Calculations on Cs2KMoBrCl5 [#107] with DFT-LDA (remark: doubtful: it includes the strain energy of another functional's geometry) yield an energy of mixing from Cs2KMoBr6 and Cs2KMoCl6 in the Fm-3m structure of 1.654 meV/atom.